Compound	Symmetry	Case	Functional	Remark	Result
Ta6CrRu	I4/mmm	-	PBEsol	-	electronic density of states near the Fermi level (within about 0.4 eV) 0.733 states/eV per atom
RuNi3SiGe	Pm	-	optB88-vdW	-	electronic density of states near the Fermi level (within about 0.4 eV) 0.640 states/eV per atom
PuOsB4	Cmmm	neutral Pu vacancy, 24-atom cell	r2SCAN	not the ground state	electronic density of states near the Fermi level (within about 0.4 eV) 0.352 states/eV per atom; spin polarization near E_F 52.04 %; total spin moment m_s of the cell 13.31 μB; largest on-site spin moment 4.544 μB
ScRhNiZn	F-43m	Co substituting for Ni, 1 in 8	PBEsol	doubtful	electronic density of states near the Fermi level (within about 0.4 eV) 0.365 states/eV per atom